Formula & Space group & Case & Method & Remark & Result & experimental value \\
\hline
beryllium zirconium nitride Be$_4$ZrN$_4$ & No. 15 & - & r2SCAN & - & calculated bandgap 2.4 eV & - \\
tantalum antimonide Ta$_2$Sb & No. 129 & (001) face & r2SCAN & - & work function 4.5 eV & - \\
Na3Ca2Th3F18 & Im-3m & - & r2SCAN+rVV10 & - & atomic volume 14 Å3/atom & - \\
vaterite LuBO3 & C2/c & - & HSE06 & - & calculated E$_g$^dir 7.46 eV; calculated E$_g$ (with SOC) 7.37 eV & - \\
zinc hafnium titanium oxide ZnHfTiO$_5$ & No. 51 & - & HSE06 & - & calculated bandgap 4.2 eV & - \\
barium tantalum oxide Ba$_7$Ta$_8$O$_{24}$ & No. 221 & compare: mixture & LDA against the same mixture relaxed again & - & energy above the competing phase assemblage in the local-density approximation -31 meV/atom & - \\
wurtzite MnO & P63mc & - & r2SCAN+U & - & shear modulus μ 26 GPa; Young's modulus E 72 GPa & MnO (cubic, Fm-3m): Young's modulus = 173 GPa (polycrystal, 293 K); MnO (manganosite, Fm-3m): shear modulus = 68.7 GPa (single crystal, 298 K, Hill average from single-crystal moduli) \\
strontium aluminum nitride Sr$_3$AlN$_3$ & No. 14 & (11$\bar{1}$) face & r2SCAN+rVV10 & - & γ$_{surf}$ 1.0 J/m^2 & - \\
nickel aluminum silicide Ni$_3$Al$_2$Si$_3$ & No. 166 & (0001) face, sites: 2 & RPA, on RPBE's structures & - & CO adsorption energy E$_{ads}$ calculated within the random-phase approximation (RPA) -0.69 eV & - \\
rubidium yttrium uranium oxide RbYU$_2$O$_8$ & No. 166 & - & r2SCAN & - & formation energy per atom -3.3 eV per atom & - \\
Sc-Cu compound ScCu & No. 62 & - & r2SCAN & - & mean energy for a set of vacant lattice sites 1.54 eV & - \\
AgBiCu$_{23}$As$_7$S$_{32}$ & No. 8 & - & r2SCANh & - & calculated bandgap 0.4 eV & - \\
Rb2Li2SeS & P4mm & - & r2SCAN+rVV10 & - & atomic volume 25 Å3/atom & - \\
Sm-Rh-Cu compound Sm$_2$RhCu & No. 11 & - & r2SCAN & 39% if the elements aren't told apart & proportion of the equilibrium particle surface occupied by the dominant facet type 23 % & - \\
(001)-oriented lead fluoroiodide surface & No. 129 & against: water & r2SCAN+rVV10 & - & ionization energy (IE) calculated with a semilocal XC functional 6.56 eV; χ (semilocal DFT) 4.42 eV & - \\
manganese cobalt silicide Mn$_3$CoSi$_4$ & No. 146 & - & r2SCAN & - & maximum magnetic moment on an individual atom 2.10 μ_B; magnetisation μ$_{0M}$ 0.79 T; magnitude of the spin polarisation P at the Fermi energy 58 %; ferromagnetic stabilization energy relative to the lowest competing magnetic order 34 meV per magnetic atom & - \\
boron trioxide & No. 193 & - & r2SCAN & - & total magnetic moment per atom 0.0 Bohr magnetons per atom & - \\
Lu$_2$O$_2$Te & No. 59 & - & PBEsol & - & atomic volume 19 Å3/atom & - \\
rhodium aluminum germanide RhAlGe & No. 216 & - & r2SCAN & - & shear modulus μ 28 GPa; Young's modulus E 78 GPa & - \\
rubidium tantalum tungsten oxide RbTaWO$_6$ & No. 62 & - & r2SCAN & - & formation energy per atom -2.6 eV per atom & - \\
thorium ditelluride & No. 189 & - & r2SCAN+D4 & - & total magnetic moment per atom 0.0 Bohr magnetons per atom & - \\
BaFe3Ga3 & P21/m & - & PBEsol & - & formation energy per atom -0.1 eV per atom & - \\
Cs-Hg compound Cs$_2$Hg & No. 166 & - & vdW-DF-cx & - & mass per unit volume 3.77 g/cc; electronic density of states at the Fermi level N(E$_F$) 0.564 per eV per atom & - \\
zirconium titanium lead carbide Zr$_2$TiPb$_2$C$_2$ & No. 166 & (0001) face, sites: 1 & RPA, on RPBE's structures & - & OH adsorption energy E$_{ads}$ calculated within the random-phase approximation (RPA) 0.63 eV & - \\
lithium beryllium gallium selenide LiBe$_2$GaSe$_4$ & No. 82 & - & DD-RSH-CAM with spin-orbit coupling & - & calculated bandgap 3.5 eV & - \\
(211)-oriented B2 YZn surface & - & - & r2SCAN & - & γ$_{surf}$ 1.3 J/m^2 & - \\
LaMgNTe & No. 160 & - & HSE06+D3 & - & atomic volume 23 Å3/atom & - \\
Ta-Ru compound Ta$_4$Ru$_5$ & No. 139 & - & r2SCAN & - & calculated bandgap 0.0 eV & - \\
YAl12 & P63/m & (0001) surface & RPBE & - & E$_{ad}$ of N using RPBE -1.12 eV & - \\
copper palladium tungsten telluride CuPd$_2$WTe$_4$ & No. 111 & - & r2SCAN+rVV10 & - & mass per unit volume 7.60 g/cc; decomposition energy ΔE$_d$ (compound minus competing phases) 112 meV/atom; atomization energy per atom 4.08 eV per atom; electronic density of states at the Fermi level N(E$_F$) 0.68 per eV per atom & - \\
As2Te2Se & R-3m & - & optB86b-vdW & - & formation energy per atom -0.1 eV per atom & - \\
Ti16Ga7C8Cl & P-6m2 & - & PBEsol & - & mass per unit volume 5.43 g/cc; decomposition energy ΔE$_d$ (compound minus competing phases) 18 meV/atom; electronic density of states at the Fermi level N(E$_F$) 0.37 per eV per atom & - \\